- monoclinic ZrO2, Ta-O pair (Ta_Zr–O_i), defect charge of -1: r²SCAN (remark: such values missed their lab check) ΔEB(O 1s) w.r.t. perfect bulk (initial-state approx., 1 atom, 3.1 Å from defect center) -0.18 eV, initial-state chemical shift of the oxygen 1s binding energy, referenced to the perfect host, for the atom with the 3rd highest value among 3 distinct kinds located 3.2 Å from the centre of the defect -0.27 eV, O 1s BE(defective) − BE(pristine), initial state only, single atom, 2nd highest value of 3 kinds of site at 3.2 Å from the defect centre -0.17 eV, initial-state O 1s core-level binding-energy shift relative to the perfect crystal (single atom 3.2 Å from the defect center, highest value among 3 inequivalent sites at that distance) -0.11 eV, ΔEB(O 1s) w.r.t. perfect bulk (initial-state approx., 1 atom, 3.3 Å from defect center) -0.22 eV, O 1s binding energy shift from the defect-free crystal in the initial-state approximation, for one atom 3.5 Å from the defect centre (lower value of 2 site types at this distance) -0.32 eV